Simulation summary

BiSeCl [Pnma] by r²SCAN+D4 => directionally averaged hole effective mass (harmonic mean) 1.256 m₀
Cu2Al4AsPSe4 [C222] by optB88-vdW => directionally averaged hole effective mass (harmonic mean) 0.401 m₀
Hf4SnS10 [C2/m], sheet, 1 layer by rev-vdW-DF2 => directionally averaged hole effective mass (harmonic mean) 0.357 m₀
Ta2RuNiSi2 [R3m, #160] by GGA-PBEsol => directionally averaged hole effective mass (harmonic mean) 0.595 m₀, modulus of rigidity (Hill average) 86.83 GPa, polycrystalline Young's modulus (Hill) 228.1 GPa, elastic stiffness coefficient c11 322.5 GPa, elastic stiffness coefficient c12 146.3 GPa